DFT results

| Crystal | Symmetry | Case | Functional | Remark | Result | expt. |
|---|---|---|---|---|---|---|
| ordered MgGa0.5In1.5O4 | R3m | - | RS-DDH | - | computed band gap 3.61 eV | - |
| Ta2Mo3CrC6 | P3m1 | Si_C defect (site 1 of 6), 1 in every 24 substituted | SCAN+rVV10 | doubtful: it includes the strain energy of another functional's geometry | energy of substitution 2.92 eV | - |
| K3Au3As2 | R-3m | - | DFT-PBEsol | - | enthalpy of formation -0.45 eV atom⁻¹ | - |
| ScSbSeTe2 | - | Br substituting for Se in a sheet, 1 in 4 | DFT-r2SCAN | - | cell length a 4.060 angstrom; b-axis lattice constant 7.519 angstrom; thickness t measured between outermost atomic centres 7.062 angstrom; avg. dopant–NN distance (3 neighbors) 2.800 angstrom; relative change in area per atom 0.836 % | - |
| W2Si (010) surface | Fddd | 6.3 Å thick layer | DFT-r2SCAN | - | computed band gap 0.00 eV | - |
| Pb2CdSnSe4 (11-20) surface | R3m | 10.5 Å thick layer | DFT (LDA) | - | computed direct gap Eg,dir 0.574 eV | - |
| Pd7InSb2As2 (001) surface | C2/m | 15.1 Å thick layer | DFT-PBEsol | - | electron work function 4.68 eV | - |
| Cs2SnCl2I2 | I4/mmm | - | DFT-HSE06 | - | cell length a 5.640 angstrom; cell length c 19.31 angstrom; D_calc 3.834 g/cc; average nearest-neighbour interatomic distance 3.200 angstrom; average bond length from Cl to its 2 closest atoms 2.820 angstrom | a = 5.59, b = 5.59, c = 18.898 Å (single crystal, 293 K, single-crystal X-ray diffraction) |
| UWC2 (001) surface | Pnma | 16.5 Å thick layer | DFT-HSE06 | - | electron work function 5.05 eV | - |
| MoIr (110) surface | P4/mmm | 5.8 Å thick layer | DFT-r2SCAN | - | density of states N(E) averaged over approximately EF ± 0.2 eV 1.044 states/eV per atom | - |
| Nb2WSe6 | C2/m | - | DFT (LDA) | - | density of states N(E) averaged over approximately EF ± 0.4 eV 0.352 states/eV per atom | - |
| AgAlS2 (10-10) surface | R-3m | 10.1 Å thick layer | DFT-HSE06 | - | CBM depth below vacuum 5.58 eV | - |